Relaxed structures from a DFT study of Cu on In's site in InAl3P4 (P-43m)

They can include metastable forms and reference structures, such as a clean host or a free molecule. Learned potentials proposed many of the starting structures, and made any amorphous part.

A periodic cell (Al36CuIn11P48, charge +1, atomic moments summing to 1.7 μB), relaxed in r2SCAN:
96
Lattice="5.5794 11.1589 5.5794 5.5794 5.5794 -11.1589 -5.5794 11.1589 -5.5794" pbc="T T T"
Al 0.015 13.997 -13.985
P 1.45 15.3 -12.611
In 0.001 11.18 -11.156
Al 2.79 13.964 -11.157
In 0 16.759 -11.155
Al 2.791 19.532 -11.161
Al 2.828 8.348 -11.127
P 4.131 9.726 -9.703
P 1.459 12.632 -9.696
P -1.453 15.291 -9.704
P 4.128 15.3 -9.705
P 1.461 18.207 -9.699
P 4.131 20.87 -9.705
Al 2.817 5.609 -8.4
Al -0.012 8.389 -8.359
Al 5.563 8.35 -8.405
Al 2.788 11.171 -8.363
Al 0.003 13.968 -8.362
Al 5.578 13.963 -8.372
Al 2.788 16.747 -8.366
Al 5.585 19.534 -8.362
Al 2.793 22.326 -8.373
Al -2.819 11.189 -8.339
P 7.033 9.684 -7.059
P 4.13 23.803 -7.064
P 4.123 7.049 -7.039
P 1.456 9.712 -7.033
P -1.457 12.631 -7.036
P 4.121 12.636 -7.037
P 1.454 15.303 -7.019
P 7.027 15.3 -7.028
P 4.112 18.214 -7.034
P 7.061 20.843 -7.018
P 1.454 20.878 -7.032
Al 2.799 2.81 -5.591
In 0.001 5.601 -5.577
Al -2.827 8.42 -5.564
Al 2.798 8.388 -5.579
Cu -5.572 11.159 -5.571
In 0.004 11.18 -5.58
In 5.593 11.176 -5.6
Al -2.825 13.93 -5.595
Al 2.788 13.962 -5.571
Al 8.398 13.994 -5.595
In -0.018 16.755 -5.566
In 5.572 16.762 -5.579
Al 2.778 19.542 -5.572
P -4.234 12.525 -4.235
P 9.799 15.404 -4.23
P 1.463 7.054 -4.122
P -1.452 9.722 -4.13
P 4.141 9.723 -4.128
P 1.461 12.625 -4.118
P 7.063 12.642 -4.134
P -1.48 15.264 -4.126
P 4.127 15.299 -4.124
P 1.445 18.221 -4.094
P 7.028 18.211 -4.116
P 4.097 20.882 -4.106
Al 0.031 2.77 -2.752
Al -2.782 5.582 -2.782
Al 2.796 5.591 -2.795
Al 0.001 8.384 -2.791
Al 5.586 8.382 -2.791
Al -2.824 11.158 -2.824
Al 2.795 11.166 -2.791
Al -0.002 13.951 -2.79
Al 5.585 13.962 -2.799
Al 2.784 16.747 -2.784
Al -0.018 19.574 -2.759
P -1.46 7.056 -1.459
P 4.121 7.054 -1.458
P 1.453 9.72 -1.454
P -1.48 12.623 -1.48
P 4.124 12.633 -1.466
P 7.05 15.303 -1.48
P -1.462 18.203 -1.46
P 1.458 4.146 -1.449
P 1.451 15.29 -1.448
P 4.093 18.225 -1.447
P 1.347 20.985 -1.36
In 0.001 5.607 -0.002
Al 2.786 8.383 -0.003
In 0.001 11.182 0
In 5.579 11.181 -0.007
Al 2.794 13.953 0.005
In -0.001 16.755 0
P 4.129 9.719 1.448
P 1.462 7.051 1.461
P 1.485 12.622 1.486
P 7.044 12.63 1.451
P 4.139 15.262 1.481
P 1.461 18.201 1.461
Al 2.783 5.579 2.784
Al 2.825 11.149 2.827
P 4.242 12.512 4.241

A periodic cell (Al18CuIn5P24, net moment 2 μB), relaxed in HSE06:
48
Lattice="-5.5794 -5.5794 5.5794 -5.5794 5.5794 5.5794 -5.5794 0 -11.1589" pbc="T T T"
P -7.048 1.467 -7.029
Al -8.386 -2.826 -5.623
In -5.585 -0.002 -5.577
Al -8.38 2.842 -5.595
P -9.786 -4.243 -4.267
P -12.607 -1.45 -4.128
P -7.062 -1.48 -4.144
P -9.695 1.481 -4.139
Al -11.154 2.876 -2.866
Al -11.176 -2.851 -2.85
Al -13.937 0.01 -2.793
Al -8.373 0.001 -2.805
Al -2.768 -0.017 -2.741
P -7.057 -4.138 -1.485
P -9.701 -1.5 -1.502
P -4.151 -1.457 -1.451
P -12.584 1.496 -1.517
P -9.7 4.135 -1.462
P -15.305 -1.295 -1.365
P -7.029 1.442 -1.447
In -11.15 0 -0.056
Al -8.369 -2.803 -0.001
In -5.581 -0.002 0.046
Al -8.365 2.792 -0.002
P -12.583 -1.454 1.441
P -1.423 -1.283 1.361
P -9.704 1.444 1.442
P -9.683 -4.14 1.478
P -7.031 -1.5 1.496
P -4.153 1.495 1.507
P -7.033 4.138 1.459
Al -13.967 -0.021 2.736
Al -5.564 -2.855 2.848
Al -11.146 -2.795 2.795
Al -8.362 0.001 2.798
Al -2.8 0.016 2.788
Al -11.171 2.783 2.777
Al -5.575 2.875 2.858
P -9.679 -1.474 4.137
P -4.129 -1.452 4.12
P -7.04 1.483 4.13
P -6.961 -4.241 4.274
Al -8.356 -2.819 5.614
In -11.15 0.004 5.57
In -5.579 0.016 5.574
Al -8.351 2.846 5.586
Cu -5.573 5.493 5.565
P -9.684 1.47 7.026

A periodic cell (Al18CuIn5P24, charge -1, net moment 1 μB), relaxed in HSE06:
48
Lattice="-5.5794 -5.5794 5.5794 -5.5794 5.5794 5.5794 -5.5794 0 -11.1589" pbc="T T T"
P -7.067 1.484 -7.027
Al -8.426 -2.874 -5.567
In -5.613 -0.002 -5.592
Al -8.418 2.874 -5.612
P -9.786 -4.293 -4.198
P -7.069 -1.481 -4.141
P -9.708 1.488 -4.137
Al -11.142 -2.867 -2.846
Al -5.587 -2.786 -2.795
Al -8.384 0.004 -2.807
Al -2.78 0.015 -2.783
Al -11.181 2.872 -2.847
P -9.711 -1.48 -1.483
P -4.131 -1.449 -1.462
P -7.035 1.446 -1.456
P -12.605 1.484 -1.497
P -9.702 4.133 -1.457
P -7.022 -4.13 -1.45
Al -8.368 -2.789 -0.002
In -11.163 0.006 -0.036
In -5.572 0 0.028
Al -8.367 2.796 -0.003
P -9.715 -4.13 1.444
P -1.383 -1.271 1.38
P -7.023 -1.484 1.482
P -12.606 -1.447 1.452
P -9.699 1.448 1.452
P -4.132 1.481 1.485
P -7.032 4.132 1.451
Al -5.593 -2.873 2.844
Al -11.151 -2.785 2.787
Al -13.955 0.016 2.776
Al -8.351 0.003 2.801
Al -2.792 -0.005 2.792
Al -5.549 2.87 2.837
P -9.669 -1.479 4.135
P -4.13 -1.482 4.129
P -7.027 1.489 4.128
P -6.96 -4.295 4.203
Al -8.313 -2.869 5.562
In -11.122 0 5.586
In -5.577 0 5.574
Al -8.316 2.875 5.6
Cu -5.573 5.571 5.573
P -7.024 -1.479 7.022
P -9.665 1.486 7.023
Al -8.365 -0.012 8.361
P -9.772 -1.281 9.769

A periodic cell (Al18CuIn5P24, charge -2), relaxed in HSE06:
48
Lattice="-5.5794 -5.5794 5.5794 -5.5794 5.5794 5.5794 -5.5794 0 -11.1589" pbc="T T T"
P -7.048 1.463 -7.055
In -5.59 0.007 -5.601
Al -8.421 2.836 -5.64
Al -8.434 -2.843 -5.55
P -9.815 -4.231 -4.239
P -12.619 -1.459 -4.114
P -7.039 -1.463 -4.135
P -9.709 1.473 -4.132
Al -11.124 -2.847 -2.852
Al -5.575 -2.777 -2.783
Al -8.375 0.008 -2.807
Al -11.22 2.837 -2.847
Al -2.724 0.05 -2.737
P -7.037 -4.13 -1.463
P -9.706 -1.458 -1.47
P -4.098 -1.452 -1.457
P -12.632 1.466 -1.468
P -7.031 1.454 -1.452
P -9.71 4.121 -1.475
Al -8.37 -2.786 -0.002
In -11.182 0 -0.022
In -5.551 0.001 0.016
Al -8.367 2.812 -0.002
P -9.704 1.453 1.447
P -9.7 -4.132 1.459
P -7.029 -1.459 1.461
P -12.64 -1.45 1.452
P -4.1 1.468 1.462
P -7.025 4.123 1.471
Al -2.735 -0.049 2.732
Al -14.013 0.051 2.733
Al -11.162 -2.776 2.775
Al -5.611 -2.843 2.849
Al -8.359 0.006 2.8
Al -5.516 2.837 2.84
P -9.696 -1.464 4.127
P -4.114 -1.457 4.111
P -7.029 1.476 4.125
P -6.919 -4.231 4.232
Al -8.299 -2.841 5.543
In -11.145 0.006 5.591
In -5.58 -0.013 5.575
Al -8.316 2.836 5.636
P -6.919 4.237 6.915
P -9.693 1.464 7.048
Al -8.422 -0.047 8.418
P -9.814 -1.344 9.814
Cu -11.155 -0.001 11.153

A periodic cell (Al18CuIn5P24, charge +2, net moment 2 μB), relaxed in HSE06 with forces of up to 0.10 eV/Å left:
48
Lattice="-5.5794 -5.5794 5.5794 -5.5794 5.5794 5.5794 -5.5794 0 -11.1589" pbc="T T T"
P -6.404 -0.774 -9.32
Al -8.355 0.209 -8.308
P -7.158 1.576 -6.828
Al -8.103 -2.509 -5.945
In -11.134 0.007 -5.555
In -5.604 0.032 -5.535
Al -8.489 2.965 -5.495
P -7.107 -1.487 -4.122
P -9.714 1.492 -4.117
P -10.43 -4.811 -3.719
Al -8.415 0.011 -2.783
Al -2.728 -0.003 -2.839
Al -5.588 2.78 -2.784
Al -11.339 -2.808 -2.702
Al -11.007 2.841 -2.711
P -4.168 -1.42 -1.559
P -12.57 1.448 -1.564
P -7.086 -4.134 -1.498
P -9.735 -1.51 -1.512
P -7.03 1.419 -1.46
P -9.657 4.061 -1.241
Al -8.398 -2.811 -0.025
In -11.153 -0.023 -0.021
In -5.573 -0.016 0.006
Al -8.306 2.699 0.084
P -7.034 -1.496 1.414
P -4.109 1.487 1.41
P -6.993 4.121 1.431
P -9.699 -4.12 1.474
P -12.618 -1.411 1.491
P -9.703 1.389 1.473
Al -5.568 -2.814 2.716
Al -11.194 2.734 2.733
Al -8.359 -0.074 2.761
Al -5.527 2.853 2.752
Al -13.991 -0.134 2.903
P -4.14 -1.388 4.009
P -6.947 1.404 4.031
P -6.89 -4.223 4.102
P -9.666 -1.506 4.115
Al -8.602 2.527 5.181
Al -8.298 -2.854 5.527
In -11.161 -0.026 5.506
P -7.032 -1.479 6.986
P -9.662 1.481 6.958
Al -8.369 -0.006 8.281
P -9.783 -1.288 9.687
Cu -11.169 -0.024 10.957

A periodic cell (Al18CuIn5P24, charge +4), relaxed in HSE06:
48
Lattice="-5.5794 -5.5794 5.5794 -5.5794 5.5794 5.5794 -5.5794 0 -11.1589" pbc="T T T"
P -7.063 1.475 -7.052
Al -8.325 -2.794 -5.667
In -5.591 -0.006 -5.591
Al -8.308 2.824 -5.531
P -9.656 -4.309 -4.319
P -7.053 -1.469 -4.164
P -12.601 -1.45 -4.127
P -9.671 1.484 -4.145
Al -11.195 -2.89 -2.881
Al -11.064 2.928 -2.906
Al -8.368 -0.056 -2.804
Al -2.855 -0.06 -2.781
Al -13.876 0.045 -2.784
Al -5.537 2.754 -2.755
P -12.521 1.574 -1.56
P -7.041 -4.138 -1.476
P -9.686 -1.556 -1.528
P -4.215 -1.45 -1.455
P -7.066 1.45 -1.455
P -9.684 4.173 -1.466
P -15.25 -1.248 -1.274
In -11.123 -0.03 -0.102
Al -8.371 -2.852 -0.002
Al -8.366 2.812 -0.006
In -5.611 -0.027 0.087
P -1.49 -1.257 1.279
P -9.701 -4.139 1.473
P -7.047 -1.554 1.514
P -12.511 -1.445 1.453
P -9.663 1.456 1.46
P -7.053 4.18 1.454
P -4.212 1.576 1.558
Al -13.879 -0.065 2.774
Al -8.365 -0.063 2.795
Al -2.857 0.044 2.779
Al -11.205 2.754 2.752
Al -5.549 -2.889 2.869
Al -5.676 2.934 2.895
P -4.136 -1.457 4.118
P -7.063 1.483 4.137
P -9.681 -1.472 4.155
P -7.088 -4.305 4.317
Al -8.421 2.817 5.527
Cu -5.581 -5.531 5.572
In -11.137 -0.003 5.579
In -5.575 0 5.575
Al -8.407 -2.792 5.661
P -9.675 1.473 7.052

A periodic cell (Al18CuIn5P24, charge +3, net moment 1 μB), relaxed in HSE06:
48
Lattice="-5.5794 -5.5794 5.5794 -5.5794 5.5794 5.5794 -5.5794 0 -11.1589" pbc="T T T"
P -6.378 -0.741 -9.21
Al -8.415 0.248 -8.302
P -7.134 1.571 -6.836
Al -8.055 -2.462 -5.984
In -11.14 0.014 -5.564
In -5.587 0.042 -5.498
Al -8.467 2.967 -5.501
P -7.099 -1.487 -4.128
P -9.691 1.482 -4.145
P -10.457 -4.857 -3.62
Al -8.399 0.014 -2.794
Al -2.735 -0.009 -2.827
Al -5.58 2.776 -2.773
Al -11.355 -2.748 -2.705
Al -10.966 2.788 -2.716
P -12.559 1.451 -1.581
P -7.072 -4.125 -1.501
P -9.731 -1.496 -1.523
P -4.18 -1.412 -1.547
P -7.035 1.424 -1.46
P -9.66 4.073 -1.243
Al -8.4 -2.811 -0.033
In -11.136 -0.004 -0.02
In -5.587 -0.012 0.013
Al -8.3 2.707 0.087
P -7.038 -1.506 1.407
P -4.128 1.521 1.407
P -7.002 4.138 1.436
P -9.682 -4.109 1.489
P -12.592 -1.419 1.477
P -9.692 1.397 1.472
Al -5.574 -2.812 2.712
Al -11.184 2.741 2.725
Al -8.348 -0.073 2.75
Al -5.547 2.88 2.762
Al -13.921 -0.161 2.913
P -4.144 -1.385 4.003
P -6.947 1.411 4.029
P -6.893 -4.214 4.122
P -9.662 -1.493 4.105
Al -8.647 2.49 5.149
Al -8.311 -2.831 5.528
In -11.165 -0.033 5.505
P -7.047 -1.456 6.982
P -9.68 1.485 6.954
Al -8.384 0.016 8.276
P -9.778 -1.261 9.716
Cu -11.183 -0.017 11.009

A periodic cell (Al18CuIn5P24), relaxed in HSE06:
48
Lattice="-5.5794 -5.5794 5.5794 -5.5794 5.5794 5.5794 -5.5794 0 -11.1589" pbc="T T T"
P -7.095 1.504 -7.007
Al -8.421 -2.899 -5.593
In -5.636 -0.006 -5.585
Al -8.416 2.913 -5.577
P -9.762 -4.361 -4.178
P -12.586 -1.5 -4.147
P -7.092 -1.505 -4.149
P -9.712 1.503 -4.145
Al -11.149 2.907 -2.851
Al -11.158 -2.896 -2.839
Al -8.389 0.002 -2.818
Al -2.823 -0.015 -2.825
Al -5.569 2.784 -2.783
P -9.705 -1.503 -1.505
P -4.155 -1.44 -1.466
P -7.042 1.435 -1.457
P -12.579 1.501 -1.522
P -7.007 -4.131 -1.444
P -15.321 -1.204 -1.413
P -9.702 4.14 -1.435
In -11.142 0.003 -0.051
Al -8.367 -2.801 -0.003
In -5.59 -0.001 0.042
Al -8.368 2.781 -0.001
P -9.729 -4.132 1.435
P -1.414 -1.196 1.407
P -7.033 4.143 1.43
P -7.027 -1.506 1.499
P -12.578 -1.436 1.46
P -9.693 1.435 1.456
P -4.156 1.5 1.509
Al -5.578 -2.898 2.839
Al -13.914 -0.016 2.819
Al -8.344 0 2.811
Al -2.844 0.03 2.839
Al -11.169 2.785 2.775
Al -5.581 2.908 2.839
P -9.648 -1.502 4.139
P -4.148 -1.5 4.141
P -7.022 1.507 4.134
P -6.983 -4.364 4.182
Al -8.316 -2.893 5.582
In -11.099 -0.003 5.578
In -5.58 0.01 5.574
Al -8.317 2.911 5.571
Cu -5.575 5.568 5.575
P -9.641 1.504 7.006
Al -8.313 0.022 8.314

A periodic cell (Al18CuIn5P24), relaxed in HSE06:
48
Lattice="-5.5794 -5.5794 5.5794 -5.5794 5.5794 5.5794 -5.5794 0 -11.1589" pbc="T T T"
P -7.061 1.468 -7.02
Al -8.383 -2.837 -5.616
In -5.602 -0.007 -5.578
Al -8.378 2.855 -5.578
P -9.755 -4.266 -4.243
P -12.603 -1.461 -4.133
P -7.067 -1.48 -4.143
P -9.708 1.486 -4.144
Al -11.154 2.886 -2.86
Al -11.173 -2.868 -2.849
Al -13.928 0.013 -2.796
Al -8.385 0 -2.808
Al -2.787 -0.009 -2.769
Al -5.568 2.781 -2.782
P -7.037 -4.139 -1.469
P -9.706 -1.505 -1.501
P -4.156 -1.449 -1.461
P -12.573 1.491 -1.512
P -9.7 4.139 -1.457
P -15.306 -1.28 -1.36
P -7.042 1.439 -1.45
Al -8.368 -2.805 -0.003
In -11.142 -0.002 -0.048
In -5.59 -0.002 0.038
Al -8.367 2.794 -0.001
P -1.426 -1.275 1.356
P -9.694 1.439 1.447
P -9.701 -4.139 1.463
P -7.028 -1.501 1.492
P -12.577 -1.444 1.453
P -4.164 1.492 1.506
P -7.033 4.145 1.451
Al -5.567 -2.867 2.842
Al -13.948 -0.011 2.763
Al -8.351 0 2.803
Al -2.808 0.017 2.789
Al -11.17 2.781 2.776
Al -5.582 2.888 2.854
P -9.67 -1.481 4.134
P -4.131 -1.464 4.123
P -7.028 1.487 4.139
P -6.986 -4.264 4.242
Al -8.353 -2.836 5.608
In -11.13 -0.004 5.568
In -5.577 0.01 5.574
Al -8.354 2.856 5.573
Cu -5.577 5.547 5.573
P -9.675 1.469 7.018

A periodic cell (Al18CuIn5P24, charge +1, net moment 1 μB), relaxed in HSE06 with forces of up to 0.15 eV/Å left:
48
Lattice="-5.5794 -5.5794 5.5794 -5.5794 5.5794 5.5794 -5.5794 0 -11.1589" pbc="T T T"
Al -8.4 0.05 -8.335
P -7.06 1.49 -7.011
Al -8.39 -2.828 -5.624
In -5.603 -0.002 -5.566
Al -8.379 2.867 -5.563
Cu -11.154 5.461 -5.575
P -9.79 -4.259 -4.226
P -12.603 -1.454 -4.128
P -7.074 -1.489 -4.144
P -9.699 1.49 -4.144
Al -11.187 -2.836 -2.826
Al -8.379 -0.002 -2.81
Al -2.792 -0.041 -2.78
Al -5.566 2.776 -2.773
Al -11.113 2.869 -2.831
P -7.042 -4.134 -1.48
P -9.698 -1.5 -1.498
P -4.168 -1.449 -1.465
P -7.038 1.433 -1.452
P -12.59 1.5 -1.517
P -15.318 -1.279 -1.4
P -9.695 4.147 -1.442
In -11.139 0.005 -0.051
Al -8.368 -2.812 -0.003
In -5.59 0 0.042
Al -8.364 2.782 -0.004
P -1.448 -1.293 1.403
P -9.691 1.436 1.446
P -7.032 4.146 1.435
P -9.693 -4.137 1.474
P -7.031 -1.506 1.492
P -12.569 -1.443 1.452
P -4.152 1.494 1.508
Al -5.546 -2.843 2.824
Al -13.942 -0.033 2.768
Al -8.352 -0.005 2.8
Al -11.172 2.774 2.763
Al -5.603 2.873 2.821
P -9.657 -1.491 4.135
P -4.135 -1.456 4.128
P -7.027 1.488 4.125
P -6.963 -4.268 4.235
Al -8.36 2.852 5.535
Al -8.347 -2.827 5.629
In -11.133 -0.001 5.553
In -5.581 0.024 5.578
P -9.674 1.485 7.008
Al -8.344 0.035 8.337

A periodic cell (Al18CuIn5P24, charge +1, net moment 3 μB), relaxed in HSE06:
48
Lattice="-5.5794 -5.5794 5.5794 -5.5794 5.5794 5.5794 -5.5794 0 -11.1589" pbc="T T T"
Al -8.343 0.041 -8.381
P -7.044 1.484 -7.012
Al -8.382 -2.799 -5.62
In -5.582 -0.001 -5.568
Al -8.397 2.817 -5.546
P -9.788 -4.197 -4.217
P -7.053 -1.477 -4.137
P -12.627 -1.433 -4.108
P -9.695 1.442 -4.119
Al -11.189 -2.801 -2.81
Al -8.362 -0.017 -2.788
Al -2.771 -0.021 -2.766
Al -11.124 2.819 -2.827
Al -5.577 2.778 -2.78
P -7.042 -4.136 -1.486
P -9.698 -1.489 -1.473
P -4.138 -1.453 -1.452
P -12.605 1.486 -1.492
P -9.707 4.134 -1.461
P -15.372 -1.355 -1.362
P -7.04 1.446 -1.446
Al -8.365 -2.817 -0.004
In -11.154 -0.003 -0.035
In -5.584 0.001 0.023
Al -8.368 2.797 -0.003
P -12.596 -1.453 1.446
P -1.373 -1.36 1.366
P -9.698 1.444 1.438
P -9.69 -4.133 1.478
P -7.034 -1.486 1.466
P -4.133 1.484 1.486
P -7.026 4.138 1.45
Al -5.55 -2.802 2.803
Al -13.963 -0.022 2.757
Al -8.373 -0.017 2.78
Al -11.16 2.78 2.772
Al -5.616 2.819 2.82
P -9.681 -1.482 4.126
P -4.107 -1.442 4.101
P -7.042 1.441 4.115
P -6.952 -4.195 4.212
Al -8.338 2.817 5.542
Al -8.352 -2.797 5.616
In -11.144 -0.003 5.558
In -5.575 0.008 5.574
Cu -5.578 5.577 5.578
P -9.691 1.485 7.012
Al -8.393 0.041 8.377

A periodic cell (Al18CuIn5P24, charge +1, net moment 3 μB), relaxed in DD-RSH-CAM:
48
Lattice="-5.5794 -5.5794 5.5794 -5.5794 5.5794 5.5794 -5.5794 0 -11.1589" pbc="T T T"
Al -8.355 0.044 -8.375
P -7.049 1.479 -7.014
Al -8.382 -2.798 -5.625
In -5.583 -0.004 -5.566
Al -8.388 2.82 -5.546
P -9.77 -4.183 -4.197
P -7.057 -1.483 -4.137
P -12.625 -1.435 -4.111
P -9.691 1.452 -4.118
Al -11.196 -2.803 -2.807
Al -8.361 -0.015 -2.791
Al -2.775 -0.023 -2.775
Al -11.121 2.82 -2.82
Al -5.574 2.779 -2.782
P -7.047 -4.13 -1.483
P -9.696 -1.492 -1.483
P -4.134 -1.455 -1.461
P -7.038 1.448 -1.451
P -12.6 1.484 -1.488
P -9.703 4.131 -1.456
P -15.344 -1.369 -1.389
Al -8.365 -2.809 -0.003
In -11.149 -0.008 -0.032
In -5.583 -0.005 0.02
Al -8.368 2.79 -0.003
P -1.399 -1.376 1.39
P -9.699 1.447 1.445
P -7.032 4.135 1.447
P -9.687 -4.129 1.474
P -12.599 -1.452 1.455
P -7.035 -1.488 1.476
P -4.138 1.484 1.486
Al -5.542 -2.804 2.799
Al -13.96 -0.024 2.768
Al -8.374 -0.015 2.784
Al -11.163 2.781 2.774
Al -5.617 2.824 2.815
P -9.676 -1.487 4.127
P -4.111 -1.439 4.103
P -7.043 1.45 4.113
P -6.968 -4.184 4.193
Al -8.347 2.816 5.54
Cu -5.58 -5.57 5.58
Al -8.354 -2.799 5.62
In -11.147 -0.005 5.554
In -5.576 0.013 5.576
P -9.687 1.477 7.01
Al -8.38 0.044 8.371

A periodic cell (Al18CuIn5P24, charge -1, net moment 1 μB), relaxed in DD-RSH-CAM:
48
Lattice="-5.5794 -5.5794 5.5794 -5.5794 5.5794 5.5794 -5.5794 0 -11.1589" pbc="T T T"
P -7.059 1.47 -7.032
Al -8.412 -2.842 -5.569
In -5.597 0.003 -5.589
Al -8.403 2.843 -5.607
P -9.763 -4.221 -4.181
P -7.053 -1.473 -4.137
P -9.705 1.474 -4.133
Al -11.147 -2.84 -2.831
Al -5.587 -2.784 -2.784
Al -13.957 -0.012 -2.776
Al -8.372 0.006 -2.804
Al -2.764 0.016 -2.776
Al -11.181 2.843 -2.832
P -7.038 -4.13 -1.455
P -9.704 -1.47 -1.483
P -4.122 -1.449 -1.462
P -12.606 1.476 -1.479
P -7.029 1.455 -1.459
P -9.702 4.126 -1.454
Al -8.367 -2.781 -0.002
In -11.163 -0.002 -0.026
In -5.574 -0.002 0.016
Al -8.368 2.792 -0.001
P -1.4 -1.349 1.396
P -7.03 4.129 1.446
P -9.697 -4.131 1.451
P -7.029 -1.469 1.478
P -12.614 -1.448 1.456
P -9.71 1.453 1.452
P -4.132 1.473 1.471
Al -11.15 -2.785 2.778
Al -5.59 -2.844 2.826
Al -13.972 0.017 2.77
Al -8.364 0.007 2.797
Al -2.779 -0.01 2.771
Al -5.555 2.842 2.823
P -9.681 -1.475 4.128
P -4.12 -1.465 4.116
P -7.028 1.472 4.126
P -6.976 -4.222 4.179
Al -8.325 -2.84 5.565
In -11.133 0.004 5.579
In -5.575 -0.005 5.574
Al -8.331 2.842 5.6
Cu -5.579 5.576 5.576
P -7.033 -1.461 7.033
P -9.674 1.472 7.028
P -9.758 -1.352 9.756

A periodic cell (Al18CuIn5P24, charge -2), relaxed in DD-RSH-CAM:
48
Lattice="-5.5794 -5.5794 5.5794 -5.5794 5.5794 5.5794 -5.5794 0 -11.1589" pbc="T T T"
P -9.686 -1.456 -7.049
P -7.045 1.464 -7.047
Al -8.428 -2.842 -5.551
In -5.587 0.004 -5.597
Al -8.42 2.832 -5.638
P -9.797 -4.209 -4.215
P -12.515 4.213 -4.217
P -7.049 -1.459 -4.134
P -9.702 1.467 -4.129
Al -11.137 -2.839 -2.854
Al -5.586 -2.773 -2.781
Al -8.377 0.006 -2.796
Al -11.208 2.83 -2.839
Al -2.734 0.048 -2.738
P -7.045 -4.128 -1.46
P -9.715 -1.464 -1.471
P -4.103 -1.458 -1.457
P -12.628 1.466 -1.47
P -7.028 1.461 -1.459
P -9.699 4.125 -1.474
Al -8.366 -2.772 -0.001
In -11.179 0.003 -0.019
In -5.556 0.003 0.008
Al -8.369 2.806 -0.002
P -12.63 -1.458 1.449
P -9.691 -4.127 1.453
P -7.018 -1.459 1.467
P -9.711 1.46 1.453
P -4.111 1.464 1.465
P -7.035 4.126 1.467
Al -14.001 0.047 2.729
Al -2.735 -0.044 2.736
Al -11.151 -2.774 2.776
Al -5.6 -2.843 2.845
Al -8.36 0.007 2.791
Al -5.529 2.831 2.833
P -9.687 -1.46 4.128
P -7.032 1.466 4.124
P -6.94 -4.208 4.21
P -4.22 4.211 4.212
Al -8.31 -2.843 5.547
In -11.147 0.005 5.589
In -5.575 -0.014 5.575
Al -8.314 2.833 5.632
P -7.049 -1.452 7.038
P -9.688 1.462 7.04
Al -8.421 -0.045 8.417
Cu -11.157 0 11.154

A periodic cell (Al18CuIn5P24, charge +2, net moment 2 μB), relaxed in DD-RSH-CAM:
48
Lattice="-5.5794 -5.5794 5.5794 -5.5794 5.5794 5.5794 -5.5794 0 -11.1589" pbc="T T T"
P -6.374 -0.761 -9.244
Al -8.368 0.225 -8.307
P -7.148 1.56 -6.817
Al -8.095 -2.486 -5.971
In -11.134 0.005 -5.555
In -5.594 0.015 -5.532
Al -8.468 2.943 -5.499
P -7.12 -1.495 -4.126
P -9.711 1.489 -4.118
P -10.426 -4.816 -3.62
Al -8.416 0.012 -2.785
Al -2.736 0.025 -2.841
Al -5.589 2.782 -2.785
Al -11.356 -2.788 -2.689
Al -10.988 2.819 -2.692
P -4.162 -1.426 -1.574
P -12.573 1.448 -1.566
P -7.085 -4.127 -1.498
P -9.745 -1.502 -1.515
P -7.03 1.42 -1.461
P -9.635 4.042 -1.227
Al -8.406 -2.806 -0.035
In -11.153 -0.012 -0.011
In -5.569 -0.029 -0.008
Al -8.285 2.697 0.103
P -7.047 -1.485 1.395
P -4.108 1.481 1.389
P -9.708 -4.113 1.46
P -12.619 -1.414 1.491
P -9.696 1.395 1.479
P -6.988 4.126 1.459
Al -5.601 -2.805 2.707
Al -11.196 2.738 2.724
Al -8.361 -0.075 2.759
Al -5.509 2.838 2.752
Al -13.965 -0.149 2.925
P -4.146 -1.384 3.99
P -6.951 1.402 4.031
P -6.937 -4.178 4.096
P -9.685 -1.486 4.112
Al -8.63 2.501 5.166
Al -8.319 -2.835 5.502
In -11.172 -0.019 5.519
P -7.037 -1.48 6.975
P -9.666 1.484 6.973
Al -8.364 -0.016 8.278
P -9.726 -1.349 9.675
Cu -11.171 -0.026 10.858

A periodic cell (Al18CuIn5P24, charge +4), relaxed in DD-RSH-CAM:
48
Lattice="-5.5794 -5.5794 5.5794 -5.5794 5.5794 5.5794 -5.5794 0 -11.1589" pbc="T T T"
P -7.065 1.474 -7.058
Al -8.326 -2.791 -5.666
In -5.59 -0.007 -5.594
Al -8.303 2.824 -5.533
P -9.637 -4.288 -4.301
P -7.055 -1.469 -4.163
P -12.597 -1.454 -4.128
P -9.667 1.49 -4.144
Al -11.19 -2.891 -2.882
Al -11.067 2.929 -2.907
Al -8.368 -0.055 -2.806
Al -2.857 -0.061 -2.781
Al -13.87 0.039 -2.788
Al -5.537 2.755 -2.754
P -12.526 1.579 -1.563
P -7.041 -4.135 -1.478
P -9.68 -1.558 -1.53
P -4.214 -1.454 -1.46
P -7.07 1.453 -1.456
P -9.681 4.17 -1.47
P -15.23 -1.265 -1.294
In -11.123 -0.032 -0.102
Al -8.371 -2.853 -0.002
Al -8.366 2.814 -0.006
In -5.611 -0.028 0.086
P -1.511 -1.274 1.299
P -9.7 -4.137 1.475
P -7.05 -1.555 1.515
P -12.512 -1.448 1.457
P -9.659 1.46 1.463
P -7.056 4.178 1.457
P -4.208 1.579 1.562
Al -13.877 -0.065 2.774
Al -8.363 -0.063 2.797
Al -2.863 0.038 2.784
Al -11.207 2.756 2.75
Al -5.555 -2.892 2.871
Al -5.674 2.936 2.896
P -4.141 -1.462 4.119
P -7.067 1.489 4.135
P -9.679 -1.474 4.153
P -7.106 -4.287 4.3
Al -8.426 2.816 5.528
Cu -5.58 -5.532 5.574
In -11.137 -0.005 5.58
In -5.575 0.004 5.575
Al -8.407 -2.789 5.66
P -9.674 1.473 7.057
